At the r2SCAN level, Ga2 Hg1 V2 Zn3 (Fmmm, No. 69) shows an electronic DOS in a window of about ±0.4 eV centered on the Fermi energy of 0.378 states/eV per atom, a VRH shear modulus G of 71.06 GPa, a VRH Young's modulus of 180.2 GPa, an energy of mixing ΔE_mix (reference states: VZn2Ga and VHg2Ga, both in space group P4/mmm) of 34.21 meV atom⁻¹, a Poisson's ratio νH in the Hill approximation of 0.268 and a vL (polycrystal) of 4.993 km/s.

At the r2SCAN level, neutral V_Cu (next to 6 Al and 4 Cu) in Al4 Co1 Cu5 (C2/m, No. 12) (periodic cell with 30 atoms) shows an electronic DOS in a window of about ±0.4 eV centered on the Fermi energy of 0.372 states/eV per atom, a spin polarization near the Fermi level of -24.28 %, a net spin magnetic moment per cell of 4.888 μB and a highest spin magnetic moment among all atomic sites of 1.694 μB.

According to r2SCAN, a vanadium-on-Zr substitution in F6 Mg1 Zr1 (Fm-3m, No. 225) (substituted fraction x = 1/4) has an a of 7.908 Å, a doped-site bond distance d_avg, averaged over the 6 nearest neighbours of 1.862 Å and a change in cell volume per atom of -2.666 %.

According to r2SCAN, the (11-20) Hf2 P1 Se1 surface (R3m, No. 160) (5.4 Å thick film) has an electronic DOS in a window of about ±0.2 eV centered on the Fermi energy of 0.427 states/eV per atom.

At the HSE12s level, CaC12 (P6/mmm) shows an electronic DOS in a window of about ±0.4 eV centered on the Fermi energy of 0.161 states/eV per atom.

According to PET-OMAD-S (machine-learned potential), Si_Sb in Bi1 Sb1 Te1 (Pnma, No. 62) (substituted fraction x = 1/8) has a ΔE_sub of 0.86 eV.

According to HSEsol, stannite Cu2HgSiTe4 has a calculated max. energy gap near EF of 0.750 eV and a calculated energy of the lowest unoccupied state relative to the highest occupied state of 0.750 eV.

At the r2SCAN level, Ge3 Mg2 O6 Sn1 (Cm, No. 8) shows an E_form of -1.66 eV per atom.

According to r2SCAN, neutral V_Sr in Co1 N1 Pt1 Sr2 (P4/mmm, No. 123) (pure-element reservoirs, 30-atom supercell) has a defect formation energy of 3.66 eV.

According to HSE12s, neutral V_P (site 2 of 3) in Ag1 Cu3 P4 Sr2 (P-4m2, No. 115) (periodic cell with 30 atoms) has an electronic DOS in a window of about ±0.4 eV centered on the Fermi energy of 0.284 states/eV per atom.

According to rev-vdW-DF2, Bi2 Hf3 P2 Ti1 (P3m1, No. 156) has an electronic DOS in a window of about ±0.4 eV centered on the Fermi energy of 0.367 states/eV per atom.

At the HSE06 level, the (100) In1 Sn2 Y2 surface (P4/mbm, No. 127) (3.9 Å thick film) shows a calculated electronic band gap of 0.00 eV.

According to SG4, the (100) As1 Ga5 P2 Sb2 surface (Imm2, No. 44) (8.1 Å thick film) has a VBM depth below vacuum of 4.52 eV.

According to HISS, the (010) surface of InGa3N3As (Cm) (5.2 Å film) has a VBM depth below vacuum of 6.03 eV.

At the r2SCAN level, a neutral Pd-on-Zr antisite in MgZrPtPd (F-43m) (32-atom cell, from the pure elements) shows a defect formation energy of 1.33 eV.

At the r2SCAN level, the (100) Al1 Hf6 Mo1 surface (I4/mmm, No. 139) (4.5 Å thick film) shows a ⟨dNN⟩ of 2.783 Å, a film thickness (nucleus to nucleus) of 2.736 Å and a minimum interatomic distance of 2.617 Å.

At the optB88-vdW level, F1 H3 Mg8 N4 (R-3m, No. 166) (remark: doubtful: it includes the strain energy of another functional's geometry) shows an E_form of -1.14 eV per atom.

At the r²SCAN+rVV10 level, Mn_Ag in Ag1 Cl6 Na2 Sb1 (R3, No. 146) (substituted fraction x = 1/4) shows a net spin magnetic moment per cell of 4 μB and a highest spin magnetic moment among all atomic sites of 4.423 μB.

According to PBEsol, the (010) Ag1 Ga1 Te2 surface (P2_1/c, No. 14) (12.2 Å thick film) has a specific surface energy of 0.25 J m-2.

According to EAM (force field), Ag2 Cu3 Pt3 (R-3m, No. 166) has an elastic stiffness constant C44 of 47.46 GPa, a highest phonon frequency at q = 0 for the cell used in the calculation of 229.8 cm-1, an energy of mixing ΔE_mix (reference states: Pt5Cu3 and Ag5Cu3, both in space group R-3m) of 154.6 meV atom⁻¹, a Poisson's ratio νH in the Hill approximation of 0.358, a vL (polycrystal) of 4.104 km/s and a transverse sound velocity vt of the polycrystalline aggregate of 1.928 km/s.

At the PBEsol level, As4 Ba2 In2 Sr1 (C2/m, No. 12) (remark: without LO-TO splitting) shows an ω_max(Γ) of 206 cm-1.

At the PBEsol level, neutral V_Ga (site 4 of 5) in a sheet of Ga5 In1 Se5 Te1 (periodic cell with 36 atoms) shows a net spin magnetic moment per cell of 1 μB and a highest spin magnetic moment among all atomic sites of 0.159 μB.

At the MGGAC level, neutral Rh_Y in Ga6 Rh1 Y2 (P-3, No. 147) (periodic cell with 27 atoms) shows an electronic DOS in a window of about ±0.4 eV centered on the Fermi energy of 0.430 states/eV per atom.

According to r2SCAN, a (101) film of NbPd (about 9 Å thick ({111} on the underlying cubic axes)) has an electronic DOS in a window of about ±0.2 eV centered on the Fermi energy of 0.951 states/eV per atom.